Computed values

Compound & Symmetry & Case & lab value & Theory & Remark & Result \\
\hline
(101) LaMo6Se4S4 surface & P1, No. 1 & - & - & DFT-r2SCAN & - & surface energy per unit area 0.57 J m⁻² \\
Cu3Ir4O12 & Im-3 & (310) surface & - & DFT-r2SCAN & on the second side of (310), with the saddle 0.05 eV below the gas & dissociative adsorption barrier of gas-phase H2 (r2SCAN) 0 eV \\
(120) PbCuO2 surface & Imma, No. 74 & - & - & DFT-r2SCAN & - & surface energy per unit area 0.68 J m⁻² \\
(102) Cu3SbSe4 surface & I-42m, No. 121 & - & - & DFT-r2SCAN & on (102), O next to Cu, H to Se & dissociation barrier of adsorbed H2O (r2SCAN) 1.62 eV; dissociative adsorption barrier of gas-phase H2O (r2SCAN) 1.17 eV; r²SCAN co-adsorption energy of adjacent H2O fragments 1.00 eV; r²SCAN transition state energy for dissociative chemisorption of H2O 1.166 eV \\
(021) K2ThTe3 surface & C2/m, No. 12 & - & - & DFT-r2SCAN & - & surface energy per unit area 0.35 J m⁻² \\
TaV3C2 & Imma, No. 74 & - & - & DFT-r2SCAN & - & total magnetic moment per atom 0.00 μB/atom \\
Rb12O3Br5 & P-62m, No. 189 & - & - & r²SCAN+rVV10 & - & volume per atom 36.0 Å³ per atom \\
CeFe4Al8 & I4/mmm & - & - & DFT-r2SCAN & - & E_f -0.36 eV per atom \\
CsMo3Te3 & P63/m & (12-30) surface & - & r²SCAN+rVV10 & - & surface energy per unit area 0.32 J m⁻² \\
MgBe7Ge8As4P12 & P1 & - & - & r²SCANh & - & calculated electronic band gap 1.59 eV \\
NbIBr3 & Immm, No. 71 & - & - & r²SCAN+rVV10 & - & total magnetic moment per atom 0.00 μB/atom \\
Ca8Ge7AsO24 & P-1, No. 2 & - & - & DFT-PBEsol & - & calculated electronic band gap 0.00 eV \\
Zr2TiO6 & P4_2/mnm, No. 136 & substitutional lanthanum impurity at the zirconium site & - & the study of a defect (r²SCAN, against HSE06's band edges) & - & defect formation energy for a midgap Fermi level, minimized over the allowed atomic chemical potentials 1.53 eV \\
LiMoN2 & R3m & (10-14) surface & - & DFT-r2SCAN & - & surface energy per unit area 1.12 J m⁻² \\
Fe6CoGe & R-3m, No. 166 & - & - & DFT-r2SCAN & - & volumetric mass density 8.20 g/cc; E_hull (compound itself excluded from the hull) 20 meV per atom; energy of cohesion 4.66 eV per atom; density of states at the Fermi energy 0.54 per eV per atom \\
ZnIn2Se4 (zinc indium selenide) & I-4, No. 82 & - & band gap 1.82 eV (defect chalcopyrite, photoelectric) & DD-r²SCANH with spin-orbit coupling & - & calculated electronic band gap 2.13 eV \\